TlSe-type InGaSe<sub>2</sub> by HSE06+SOC => maximum hole effective mass over all directions 2.3 m_e, m*<sub>DOS</sub>,h 0.82 m_e, effective density of states in the valence band at 300 K 1.9e+19 cm⁻³
MgIn<sub>2</sub>TiO<sub>6</sub> (space group #146) by r²SCAN+SOC => magnitude of the valence-band spin splitting 5 meV, conduction-band spin splitting 0.00 meV
La<sub>3</sub>TiSe<sub>6</sub> (space group #36) by r²SCAN+rVV10 => electron effective mass m* 3.70 m_e
Ca<sub>2</sub>Pd<sub>2</sub>Cu (space group #15) by r²SCAN => width of the hyperbolic frequency range 0.00 eV, average imaginary part of the interband relative permittivity (800–2500 nm) 28
BaCa<sub>5</sub>Te<sub>6</sub> (space group #12) by r²SCAN+rVV10 => Ca–Te nearest-neighbor distance 3.10 angstrom, Ba–Te nearest-neighbor distance 3.37 angstrom
Na<sub>2</sub>Au<sub>2</sub>P<sub>2</sub>S<sub>6</sub> (space group #5) by r²SCAN => valence-band separation E<sub>v1</sub> − E<sub>v2</sub> 0.22 eV
C<sub>12</sub>H<sub>18</sub>BBrN<sub>3</sub>P (space group #2) by r²SCAN+rVV10 => electric field gradient (EFG) V<sub>zz</sub> at boron nuclei 0.95 ×10²¹ V/m², boron electric field gradient (EFG) asymmetry parameter 0.15, magnitude of the B quadrupole coupling constant 0.929 MHz, max. NQR freq. (B) 0.466 MHz, electric field gradient (EFG) V<sub>zz</sub> at phosphorus nuclei -8.25 ×10²¹ V/m², phosphorus electric field gradient (EFG) asymmetry parameter 0.46
Sc<sub>3</sub>As<sub>2</sub> (space group #62) by r²SCAN => compression modulus 91 GPa
TmOsB4 (space group Pbam) by r²SCAN => Im ε<sub>inter</sub> at ħω = 3 eV 12, Im ε<sub>inter</sub> at ħω = 5 eV 12
Ti<sub>4</sub>CuAu (space group #123) by r²SCAN => electric field gradient (EFG) V<sub>zz</sub> at copper nuclei -4.76 ×10²¹ V/m², copper electric field gradient (EFG) asymmetry parameter 0.00, magnitude of the Cu quadrupole coupling constant 25.3 MHz, max. NQR freq. (Cu) 12.7 MHz
YRhIr (space group Imma) by r²SCAN => Y 4d projected DOS at the Fermi level (states/eV per Y atom) 0.34, Rh 4d projected DOS at the Fermi level (states/eV per Rh atom) 0.42, Ir 5d projected DOS at the Fermi level (states/eV per Ir atom) 0.60
La<sub>2</sub>MgNi<sub>4</sub>Si<sub>3</sub> (space group #115) by r²SCAN => 450 nm reflectance 45 %, 550 nm reflectance 49 %, 633 nm reflectance 50 %, 650 nm reflectance 50 %